Calculated properties

Calculations on the band of the rock of CH3 bonded to N (mixed with the rock of CH3 bonded to C; the lower in wavenumber of 2 such; 7 modes per cell) at the reacting site after the step Hf(NEtMe)4 → Hf(NEtMe)3* + NEtMe* on bare Si(100), with buckled dimers (p(2×2)) (1.2 nm² cell) with r2SCAN+rVV10 (remark: not checked against measurements; this method's intensities are noisy on Si and Ge, and weak ones by twofold or more; the product may have lower forms) yield an infrared intensity per cell for polarization perpendicular to the surface of 5.1 km/mol.
Calculations on the band of the Si-O stretch of OH bonded to Si (mixed with the motion of the slab's own bonds; 2 modes per cell) at the reacting site after the step Hf-O-H* + SiCl4 → Hf-O-SiCl3* + HCl (earlier: HfCl4 binds at O-H and loses Cl as HCl, then H2O replaces the grafted group's Cl with OH, releasing HCl (three times)) on hydroxylated (101) face of α-cristobalite SiO2 with 4.9 OH nm⁻² present as single silanols (simulation cell of 1.6 nm²) with rev-vdW-DF2 (remark: not checked against measurements; the product may have lower forms) yield an infrared intensity per cell for polarization perpendicular to the surface of 71 km/mol.